Computed values

| formula | space group | theory | F-center band splitting (TDDFT) [eV] |
|---|---|---|---|
| Cs3Ca2Cl7 | I4/mmm | TDDFT on the F centre (PBE0, in an embedded cluster) | 0.91 |